Q: What does r2SCAN give for Na9Sn4 [#194]?
A: The elastic constant (C11) is 38.9 GPa, the elastic constant (C12) is 21.3 GPa, the elastic constant (C13) is 2.3 GPa, the elastic constant (C33) is 48.0 GPa and the elastic constant (C44) is 9.0 GPa.

Q: What does r2SCAN+rVV10 give for CaRe2O8 (calcium perrhenate) [#164]?
A: The elastic constant (C11) is 87.5 GPa, the elastic constant (C12) is 28.3 GPa, the elastic constant (C13) is 18.8 GPa, the elastic constant (C33) is 20.7 GPa, the elastic constant (C44) is 26.4 GPa and the elastic constant (C14) is -21.5 GPa.

Task: estimate the r2SCAN+rVV10 result for Ca2LaAgSe4 [#10].
Answer: elastic constant (C44) 33.3 GPa, elastic constant (C55) 32.0 GPa, elastic constant (C66) 24.4 GPa, elastic constant (C15) -11.0 GPa, elastic constant (C25) 5.1 GPa and elastic constant (C35) -3.8 GPa

Task: estimate the r2SCAN+rVV10 result for Ba3BiAs4 [#71].
Answer: elastic constant (C44) 29.6 GPa, elastic constant (C55) 12.9 GPa and elastic constant (C66) 21.5 GPa